Calculated properties

When In vacancy in Ca3In2As4 (Pnnm) is calculated with r2SCAN+rVV10 with HSE06 band edges (remark: further charges may be stable), the number of singly occupied orbitals in the +1 charge state is 0.00, the number of singly occupied orbitals in the -1 charge state is 0.00, the number of singly occupied orbitals in the -2 charge state is 1 and the number of singly occupied orbitals in the -3 charge state is 0.00.

We ran r2SCAN+rVV10 with HSE06 band edges on antisite silver on the cadmium sublattice in AgCuCdSiTe4 (I-4) and found that its (0/-) defect level above the top of the valence band is 0.04 eV and its (0/-) defect level below the bottom of the conduction band is 1.13 eV.

When the (2 0 1) facet of orthorhombic LaS2 (outermost layer S, subsurface S and 2 S) is calculated with r2SCAN, the E_surf is 0.6 J/m2.

When a sulfur monovacancy in Ge2P2S6 (Pc) (site at 0.97 0.23 0.55, multiplicity 2, Wyckoff letter a) is calculated with r2SCAN+rVV10 with HSE06 band edges (remark: further charges may be stable), the E_ZPL (hole capture, initial charge -1) is 2.33 eV, the Franck–Condon shift for hole capture at charge -1 is 0.45 eV, the average phonon energy ⟨ħω⟩ for hole trapping at a defect of charge -1 is 30 meV, the Huang–Rhys factor (lower bound) for hole capture in the -1 charge state is 14.9, the classical barrier ΔEb for non-radiative hole capture in the -1 charge state is 1.99 eV and the luminescence peak if a centre of charge -1 captures a hole radiatively is 1.89 eV.